Calculated properties

AlN (wurtzite), Sc content 41.7% of cation sites, (0001) film, biaxial strain ε = -2%, one Al28Sc20N48 quasirandom cell, no domain walls by r²SCAN+rVV10 → frozen-ion piezoelectric stress coefficient e33 -0.66 C m⁻², internal-strain contribution to the piezoelectric constant e33 2.66 C m⁻², clamped-ion elastic constant C33 364 GPa
rutile-phase TiO2, (110) film at -2% biaxial strain, space group Imma, the ideal rutile cell's axes a ≤ b, single domain at 0 K and fixed strain by r²SCAN+rVV10 with PBEsol's Born charges and ε∞ (remark: this method missed its lab check; the field probably drives it into or near another form; undoped rutile TiO2 comes out much too soft) → effective out-of-plane k value over ±1 MV/cm 328, P_ind normal to the film (E = 1 MV/cm) 28.95 μC cm⁻², out-of-plane energy storage density at 1 MV/cm 18.54 J/cm³
amorphous mixed oxide of indium, gallium and zinc in the atomic proportions 10:1:1, O atom (bonded to 4 In; 3.96 Å from the defect) at an O vacancy (charge 0; the missing O was bonded to 4 In; nearest metals In at 1.7 Å, In at 2.3 Å, In at 2.6 Å, In at 2.7 Å and Ga at 3.4 Å) by r2SCAN meta-GGA (remark: not checked against measurements; a learned potential made the glass; it may ionize in a larger cell; with the core hole its sign may differ) → ΔEB(O 1s, initial state) with respect to the pristine-film O average 0.33 eV, defect-induced initial-state shift in the O 1s binding energy of the same atom 0.07 eV
Mo(110)/a-Al2O3/Mo(110) stack with 6.2 extra O atoms per nm², added Mo atom (bonded to 4 O at 2.03 to 2.17 Å and 2 Mo at 2.52 to 2.97 Å; 1.9 Å into the amorphous Al2O3 from the electrode's outer plane) at Mo on Al's site (1.9 Å into the amorphous Al2O3 from the electrode's outer plane) in a stack by PBEsol ΔSCF on r²SCAN geometries (remark: atoms' shifts narrowly missed their lab check; one small model of the interface; the stack has a lower, rebuilt form; includes a wider rearrangement of the stack; a final state screened by an electron from the metal, up to 1 eV under the poorly screened one) → BE(Mo 3d5/2) from the Fermi level after calibration against a single measured line 228.46 eV, Mo 3d binding energy shift with respect to the average peak position within the electrode without the defect 0.34 eV, initial-state (IS) core-level shift ΔEIS of Mo 3d, with the mean binding energy inside the electrode of the defect-free system taken as zero 0.55 eV, final-state shift ΔE_final(Mo 3d) from the defect-free electrode-interior average -0.21 eV